When CaNi2Ge2 (space group #139) is calculated with DFT (r2SCAN), the G is 45 GPa and the Young's modulus is 118 GPa.
When Hf5ZrN5 (space group #12) is calculated with DFT (r2SCAN), the G is 141 GPa and the Young's modulus is 356 GPa.
When columbite-type cadmium metatantalate is calculated with DFT (r2SCAN), the G is 61 GPa and the Young's modulus is 161 GPa.
When Ca4ZrTi3Si4O20 (space group P-1) is calculated with DFT (r2SCAN), the G is 72 GPa and the Young's modulus is 181 GPa.
When GdRhZn (space group #62) is calculated with r2SCAN+rVV10, the G is 33 GPa and the Young's modulus is 89 GPa.
We ran DFT (r2SCAN) on LaMgAg (space group #189) and found that its G is 14 GPa and its Young's modulus is 38 GPa.
When Ba2AgScO4 (space group #123) is calculated with r2SCAN+rVV10, the G is 36 GPa and the Young's modulus is 96 GPa.
We ran DFT (r2SCAN) on TiFeAl (space group #38) and found that its G is 78 GPa and its Young's modulus is 194 GPa.
When Rh6CuAl5 (space group Cmmm) is calculated with DFT (r2SCAN), the G is 112 GPa and the Young's modulus is 286 GPa.
We ran r2SCAN+rVV10 on Li3Hg3Sn (space group #160) and found that its G is 14 GPa and its Young's modulus is 37 GPa.
When Sc2CBi (space group #194) is calculated with DFT-PBEsol, the G is 56 GPa and the Young's modulus is 142 GPa.
When Sc4Al2O (space group #139) is calculated with r2SCAN+rVV10, the G is 38 GPa and the Young's modulus is 98 GPa.
When KSrVO4 (potassium strontium vanadate) (space group #19) (NM calculation) is calculated with DFT (r2SCAN), the G is 35.1 GPa and the Young's modulus is 89 GPa.
We ran r2SCAN+rVV10 on InSbS2 (space group R-3m) and found that its G is 19 GPa and its Young's modulus is 52 GPa.
We ran DFT (r2SCAN) on AgCuHgSiSe4 (space group I-4) and found that its G is 19 GPa and its Young's modulus is 51 GPa.
When U2IrC2 (space group #139) is calculated with DFT (r2SCAN), the G is 60 GPa and the Young's modulus is 163 GPa.
When Li2CuSn (space group #216) is calculated with DFT (r2SCAN), the G is 38 GPa and the Young's modulus is 93 GPa.
We ran r2SCAN+rVV10 on In6SnBr8 (space group #148) and found that its G is 4 GPa and its Young's modulus is 10 GPa.
We ran DFT (r2SCAN) on Mg7In8ReF40 (space group #2) and found that its G is 37 GPa and its Young's modulus is 95 GPa.
We ran DFT (r2SCAN) on Zr6CoSb2 (space group #189) and found that its G is 71 GPa and its Young's modulus is 178 GPa.
We ran DFT (r2SCAN) on Sc5ZrN6 (space group C2/m) and found that its G is 173 GPa and its Young's modulus is 412 GPa.
We ran DFT (r2SCAN) on ReCu3Si8P12 (space group #1) and found that its G is 55 GPa and its Young's modulus is 141 GPa.
We ran DFT (r2SCAN) on InMo4O6 (space group #127) and found that its G is 72 GPa and its Young's modulus is 189 GPa.
When YRhGa (space group #62) is calculated with DFT (r2SCAN), the G is 29 GPa and the Young's modulus is 82 GPa.
When Hf6Fe5Ir (space group #65) is calculated with DFT (r2SCAN), the G is 81 GPa and the Young's modulus is 210 GPa.
When InGaS3 (space group #36) is calculated with r2SCAN+rVV10, the G is 18 GPa and the Young's modulus is 48 GPa.
When alpha-tin (space group #227) is calculated with r2SCAN+rVV10, the G is 26 GPa and the Young's modulus is 65 GPa. When Sn (tetragonal (white tin), I41/amd) is measured, the Young's modulus is 53 GPa. When Sn (β, I41/amd) is measured, the shear modulus is 18 GPa.
We ran DFT (r2SCAN) on Sr2Au3Zn5 (space group #72) and found that its G is 16 GPa and its Young's modulus is 45 GPa.
We ran DFT (r2SCAN) on Ca3In2As4 (space group #58) and found that its G is 32 GPa and its Young's modulus is 79 GPa.
We ran DFT-PBEsol on MgGa2Al (space group #62) and found that its G is 19 GPa and its Young's modulus is 51 GPa.
When Sb2SiTe4 (space group R-3m) is calculated with DFT (r2SCAN), the G is 19 GPa and the Young's modulus is 44 GPa.
When SrTm7Ta8C16 (space group #2) is calculated with DFT (r2SCAN), the G is 160 GPa and the Young's modulus is 386 GPa.